First-principles data

Formula	Space group	Theory	Remark	Bulk over shear modulus	Longitudinal sound speed [km/s]	Transverse sound speed [km/s]	Mean sound speed [km/s]	Debye temperature [K]	Minimum lattice thermal conductivity [W/(m K)]
monoclinic Zr₆Sb₂N	C2/m	r²SCAN	metallic, and in good metals electrons carry most of the heat	2.15	5.35	2.86	3.20	349	0.83
tetragonal BaAu₄Al₄	I4/m	r²SCAN	metallic, and in good metals electrons carry most of the heat	2.30	3.96	2.08	2.32	250	0.59